Calculated properties

When a single Mn adatom at a close-packed step of Ir(100) is calculated with DFT (PBEsol) (remark: the same calculation in r2SCAN+rVV10 missed its lab check on metal adatoms), the Ead at the lower side of the step edge (isolated-atom reference, negative = stable) is -5.385 eV.
When the ligand transfer F* + HBr → Br* + HF, which hands Br to a top Al atom (originally bonded to 2 O and 2 F) on fluorinated α-Al2O3(0001), with 10.2 F per nm² (1.37 nm² cell) is calculated with ωB97M-V//r2SCAN+rVV10 (remark: not checked against measurements; the starting site has a lower form), the E_ads of the reactant prior to reaction (more negative = stronger binding) is -0.33 eV and the E_rxn, isolated reactants to isolated products is 0.16 eV.
We ran r2SCAN on r2SCAN+rVV10 geometries on the reaction As-As + HCl → As-Cl + H-As of one molecule with one As-As bond in a-As2Se3 (at one 2.53 Å bond picked for a low product, with the attacked As bonded to 2 Se and 1 As, and the leaving As to 1 Se and 2 As at angles of 85° and 95° to the bond) (remark: the same calculation in r2SCAN+rVV10 missed its lab check on reaction energies; a learned potential made the glass) and found that its ΔEr with respect to the isolated gas molecule and the empty glass host (exothermic if < 0) is 0.19 eV.
We ran harmonic transition-state theory on r2SCAN+rVV10//rev-vdW-DF2 on the reaction ZrCp2Cl2* + SiCl3* → ZrCp2Cl* + SiCl4* on Si-terminated ZrSi2(021) (axes c < a < b) (remark: the same calculation in rev-vdW-DF2 missed its lab check on barriers; a lower minimum than the products' lies just after the saddle) and found that its log10(k_rev/s⁻¹) at 300 °C, per site at unit coverages is 12.7.